First-principles data

Q: What does PBEsol give for orthorhombic manganese indium silicide Mn3In2Si (No. 65)?
A: The energy of formation is 0.1 eV/atom.

Task: estimate the PET-MAD-S 1.6 (machine-learned potential) result for tetragonal Hf5Zn2Al intermetallic (No. 139).
Answer: energy of formation -0.2 eV/atom